DFT results

hybrid DFT (HSE06) run on trigonal CoCu (P3m1) finished: density of states N(E) averaged over approximately EF ± 0.4 eV = 0.309 states/eV per atom, spin polarisation of the electronic states near the Fermi level = -29.12 %, largest local magnetic moment (spin contribution) = 2.084 Bohr magnetons
DFT (LDA) run on hexagonal TiCu2 (P6/mmm), Zr substitutional on Ti (ZrTi), 1/9 substitution finished: density of states N(E) averaged over approximately EF ± 0.4 eV = 0.713 states/eV per atom
hybrid DFT (HSE06) run on Ba2ScPd4Sn3 (P-4m2) finished: density of states N(E) averaged over approximately EF ± 0.4 eV = 0.498 states/eV per atom
r2SCAN+D3(BJ) run on tetragonal YCu2Sb2S2O4 (I4/mmm), neutral Cu monovacancy (VCu), cell size N_atoms = 44 finished: density of states N(E) averaged over approximately EF ± 0.4 eV = 0.324 states/eV per atom
DFT (r2SCAN) run on MgSc2Hf (P4/mmm) finished: density of states N(E) averaged over approximately EF ± 0.4 eV = 0.974 states/eV per atom
DFT (PBEsol) run on Ru2PtCuAl2 (Cmmm), neutral Ru-on-Cu antisite, 24-atom cell finished: density of states N(E) averaged over approximately EF ± 0.4 eV = 0.763 states/eV per atom
DFT (r2SCAN) run on tetragonal LaPt2AlSi (P4/nmm), neutral Al on the Pt site (AlPt) (5-fold site), cell size N_atoms = 40 finished: density of states N(E) averaged over approximately EF ± 0.4 eV = 0.567 states/eV per atom
hybrid DFT (HSE06) run on tetragonal Ti2Ru (I4/mmm), Mo substitutional on Ti (MoTi), 1/18 substitution finished: density of states N(E) averaged over approximately EF ± 0.4 eV = 0.643 states/eV per atom
DFT (PBEsol) run on Mg2SeS5 (C2/c) finished: density of states N(E) averaged over approximately EF ± 0.4 eV = 0.369 states/eV per atom
hybrid DFT (HSE06) run on tetragonal TaFe4Al3 (P4/mmm) finished: density of states N(E) averaged over approximately EF ± 0.4 eV = 0.362 states/eV per atom, spin polarisation of the electronic states near the Fermi level = -25.42 %, largest local magnetic moment (spin contribution) = 2.635 Bohr magnetons
DFT (r2SCAN) run on trigonal ZrOsAs (P31m), Sb substitutional on As (SbAs) (next to 6 Os and 3 Zr), 1/9 substitution (remark: doubtful: the cells may differ in a second way, such as a distortion that only some of them made, so their differences needn't come from the stated change) finished: density of states N(E) averaged over approximately EF ± 0.4 eV = 0.421 states/eV per atom
DFT (r2SCAN) run on trigonal ScMo3Fe8 (P3m1) (remark: doubtful) finished: density of states N(E) averaged over approximately EF ± 0.4 eV = 0.821 states/eV per atom, spin polarisation of the electronic states near the Fermi level = 12.19 %, largest local magnetic moment (spin contribution) = 2.750 Bohr magnetons